1. Fe2MgO5 [Cmcm], 600 K: r²SCAN+U median mean free path of heat-carrying phonons 12 nm, median heat-carrier speed 3.6 km/s, median lifetime of the phonons responsible for heat conduction 2.7 ps
2. sarcopside iron(II) orthophosphate [P21/c], 300 K: r²SCAN+U median mean free path of heat-carrying phonons 34 nm, median heat-carrier speed 3.0 km/s, median lifetime of the phonons responsible for heat conduction 8.6 ps
3. Ag2BeSiS4 [I-4], at 300 K: DFT-r2SCAN median mean free path of heat-carrying phonons 8.2 nm, median heat-carrier speed 1.6 km/s, median lifetime of the phonons responsible for heat conduction 7.0 ps
4. Mn2CoO6 [C2/m], 600 K: r²SCAN+U+rVV10 median mean free path of heat-carrying phonons 32 nm, median heat-carrier speed 5.2 km/s, median lifetime of the phonons responsible for heat conduction 6.3 ps
5. AlInO2 [R-3m], 300 K: DFT-r2SCAN (remark: These force constants put the top of the spectrum at 704 cm⁻¹, where frozen waves give 798, so the fit is doubtful) median mean free path of heat-carrying phonons 50 nm, median heat-carrier speed 4.2 km/s, median lifetime of the phonons responsible for heat conduction 12 ps
6. cubic double perovskite strontium aluminum niobate, 300 K: DFT-r2SCAN median mean free path of heat-carrying phonons 6.5 nm, median heat-carrier speed 3.7 km/s, median lifetime of the phonons responsible for heat conduction 1.9 ps
7. Cs3NbSe4 [Pnma], at 300 K: r²SCAN+rVV10 median mean free path of heat-carrying phonons 2.3 nm, median heat-carrier speed 0.88 km/s, median lifetime of the phonons responsible for heat conduction 2.9 ps
8. scheelite-type lutetium vanadate [I41/a], 300 K: DFT-r2SCAN median mean free path of heat-carrying phonons 33 nm, median heat-carrier speed 2.9 km/s, median lifetime of the phonons responsible for heat conduction 9.4 ps